DFT results

| crystal | case | method | remark | stable charge across the gap of amorphous InGaZnO4 [e] |
|---|---|---|---|---|
| an O vacancy with added Cl near the interface of amorphous SiO2 on amorphous InGaZnO4 | 1.3 Å into the amorphous InGaZnO4 from interface 1 | HSE06 | one site in one model; shallow levels aren't counted | 1 |